Calculated properties

crystal, theory, remark, diffusion barrier of the In_RuV_Ru pair along [1-100] [eV], diffusion barrier of the In_RuV_Ru pair along [11-2-3] [eV]
grain-boundary diffusion of In along the (11-22)[1-100] symmetric tilt boundary of hcp Ru, RPBE, the same calculation in r2SCAN missed its lab check, 2.20, 1.79